Calculated properties

Calculations on tetragonal molybdenum monoboride with HSE12 yield a density of states N(E) averaged over approximately EF ± 0.2 eV of 0.240 states/eV per atom.